{"compound": "As2Ca5Ge", "space_group": "Cmcm", "method": "r2SCAN+rVV10", "net spin moment [μ_B/atom]": 0.00}
{"compound": "BCuW", "space_group": "Cmcm", "method": "PBE", "net spin moment [μ_B/atom]": 0.00}
{"compound": "(PH3I2)(PI2Cl)", "space_group": "P1", "method": "r2SCAN+D4", "net spin moment [μ_B/atom]": 0.00}
{"compound": "TaOsB", "space_group": "P-62m", "method": "PBE", "net spin moment [μ_B/atom]": 0.00}
{"compound": "Br6ClCr3Te", "space_group": "P3m1", "method": "r2SCAN+rVV10", "remark": "the magnetic order is undecided", "net spin moment [μ_B/atom]": 0.82}
{"compound": "AlLiTe4Zn2", "space_group": "I-42m", "method": "LDA", "net spin moment [μ_B/atom]": 0.00}
{"compound": "NNbO2Sr", "space_group": "Ima2", "method": "r2SCAN+rVV10", "net spin moment [μ_B/atom]": 0.00}
{"compound": "BaMgS4Sn", "space_group": "I-4", "method": "r2SCAN+rVV10", "net spin moment [μ_B/atom]": 0.00}
{"compound": "Li2Mn2OSe2", "space_group": "I4/mmm", "method": "r2SCAN+rVV10", "net spin moment [μ_B/atom]": 0.00}
{"compound": "RbCuCrS3", "space_group": "Cmcm", "method": "r²SCAN", "net spin moment [μ_B/atom]": 0.35}
{"compound": "CdN2Sr2", "space_group": "I4/mmm", "method": "r²SCAN", "net spin moment [μ_B/atom]": 0.00}
{"compound": "Bi3IrU5", "space_group": "P6_3/mcm", "method": "PBE", "net spin moment [μ_B/atom]": 1.65}
{"compound": "alpha-SnS", "space_group": "Pnma", "method": "r2SCAN+rVV10", "net spin moment [μ_B/atom]": 0.00}
{"compound": "F4FeH4N", "space_group": "I-4c2", "method": "r2SCAN+rVV10", "net spin moment [μ_B/atom]": 0.00}
{"compound": "PbThF6", "space_group": "P321", "method": "r²SCAN", "net spin moment [μ_B/atom]": 0.00}
{"compound": "B4Hf4SSn", "space_group": "P-6m2", "method": "PBE", "net spin moment [μ_B/atom]": 0.00}
{"compound": "Cs2Mo3O12Zr", "space_group": "R32", "method": "r²SCAN", "net spin moment [μ_B/atom]": 0.00}
{"compound": "K2Li14Zr3O14", "space_group": "Immm", "method": "r²SCAN", "net spin moment [μ_B/atom]": 0.00}
{"compound": "Ca2LuO6Ru", "space_group": "P4_2/n", "method": "r²SCAN", "net spin moment [μ_B/atom]": 0.00}
{"compound": "FeFrO6Sn2", "space_group": "Cm", "method": "r2SCAN+U", "net spin moment [μ_B/atom]": 0.00}
{"compound": "K5CuSb2", "space_group": "R-3m", "method": "HSEsol", "net spin moment [μ_B/atom]": 0.00}
{"compound": "NiVO(PO4)", "space_group": "C2/c", "method": "r2SCAN+U", "net spin moment [μ_B/atom]": 0.50}
{"compound": "AlCdInTe4", "space_group": "I-4", "method": "r²SCAN", "net spin moment [μ_B/atom]": 0.00}
{"compound": "CdF4V", "space_group": "I4_1md", "method": "r²SCAN", "remark": "the magnetic order is undecided", "net spin moment [μ_B/atom]": 0.50}
{"compound": "AsBa3I3 perovskite", "method": "r²SCAN", "net spin moment [μ_B/atom]": 0.00}
{"compound": "K3SbSe4", "space_group": "R3c", "method": "PBE", "net spin moment [μ_B/atom]": 0.00}
{"compound": "AcBe2SeBr5", "space_group": "P-421m", "method": "r2SCAN+rVV10", "net spin moment [μ_B/atom]": 0.00}
{"compound": "GaPt3Zr5", "space_group": "P6_3/mcm", "method": "r²SCAN", "net spin moment [μ_B/atom]": 0.00}
{"compound": "coloradoite (HgTe)", "method": "r²SCAN", "net spin moment [μ_B/atom]": 0.00}
{"compound": "Be3FeNi3Si", "space_group": "R3", "method": "PBEsol", "net spin moment [μ_B/atom]": 0.00}
{"compound": "AlLuPd", "space_group": "Pnma", "method": "r²SCAN", "net spin moment [μ_B/atom]": 0.00}
{"compound": "AgBa2O5Ru", "space_group": "P4/mmm", "method": "r²SCAN", "net spin moment [μ_B/atom]": 0.00}